DFT results

* I4/mmm K2MgH4(001) on Cmce Ba5Sb4(100): r2SCAN+rVV10 ideal work of separation (W$_{sep}$) 0.26 J/m², shortest nearest-neighbour distance across the interface 3.26 angstrom, interface dipole Δ -1.65 eV